DFT results

ScAlN2 in P4/nmm / SOGGA / lowest q = 0 optical phonon frequency ν_opt (minus sign if imaginary) 181.4 1/cm
ZnBe4Se2Te3 in I-4m2, #119 / MACE-MPA-0 (machine-learned potential) / lowest q = 0 optical phonon frequency ν_opt (minus sign if imaginary) 50.47 1/cm
MoPd3 in Pmmn, #59 / r²SCAN / lowest q = 0 optical phonon frequency ν_opt (minus sign if imaginary) 104.1 1/cm
Na2In2S3Se in C2 / r²SCAN / lowest q = 0 optical phonon frequency ν_opt (minus sign if imaginary) 69.08 1/cm
VPd2Au in P4/mmm, #123 / rev-vdW-DF2 / lowest q = 0 optical phonon frequency ν_opt (minus sign if imaginary) 73.66 1/cm
In2SbAsS6 in Pmn21, #31 / PET-OMAD-S (machine-learned potential) / lowest q = 0 optical phonon frequency ν_opt (minus sign if imaginary) 16.29 1/cm
Y2Cu2Te in P-6m2 / HSE / lowest q = 0 optical phonon frequency ν_opt (minus sign if imaginary) 61.06 1/cm
hexagonal MgB2 / GGA-PBEsol / lowest q = 0 optical phonon frequency ν_opt (minus sign if imaginary) 338.9 1/cm
TaNbV3 in Cm, #8, under 3 GPa / SevenNet-0 (machine-learned potential) / lowest q = 0 optical phonon frequency ν_opt (minus sign if imaginary) 93.66 1/cm
AuAgCu in I4mm, #107 / GGA-PBEsol / lowest q = 0 optical phonon frequency ν_opt (minus sign if imaginary) 94.70 1/cm / phonon resistivity ρph perpendicular to c at T = 300 K 2.800 uOhm cm / 300 K lattice-scattering resistivity along c 3.216 uOhm cm / electron-phonon coupling constant λ 0.177 / mean free path of electrons at 300 K 30.36 nm
Ba2MgIn3 in Cm, #8 / HSE / lowest q = 0 optical phonon frequency ν_opt (minus sign if imaginary) 56.66 1/cm
Tl3H2F in Immm, at 1.5 GPa / CHGNet 0.3.0 (machine-learned potential) / lowest q = 0 optical phonon frequency ν_opt (minus sign if imaginary) -139.9 1/cm
PdCuZnAl in P4mm, #99 / GGA-PBEsol / lowest q = 0 optical phonon frequency ν_opt (minus sign if imaginary) 122.9 1/cm / phonon resistivity ρph perpendicular to c at T = 300 K 6.620 uOhm cm / 300 K lattice-scattering resistivity along c 7.603 uOhm cm / electron-phonon coupling constant λ 0.356 / mean free path of electrons at 300 K 13.64 nm
Ca4N2ClI in R-3m / PET-OMat-S (machine-learned potential) / lowest q = 0 optical phonon frequency ν_opt (minus sign if imaginary) 62.09 1/cm / lattice thermal conductivity (κxx + κyy + κzz)/3 at 300 K 3.430 W/mK / basal-plane (⊥ c) lattice thermal conductivity at T = 300 K 4.471 W/mK / lattice thermal conductivity κL along c at 300 K 1.349 W/mK / isotropic average of the lattice thermal conductivity tensor at 300 K in the absence of isotopic disorder 3.463 W/mK
ZnSe in R3m, #160 / Stillinger-Weber (force field) / lowest q = 0 optical phonon frequency ν_opt (minus sign if imaginary) 52.11 1/cm
Ta5Fe in P4/mmm, #123 / HSE / lowest q = 0 optical phonon frequency ν_opt (minus sign if imaginary) 50.87 1/cm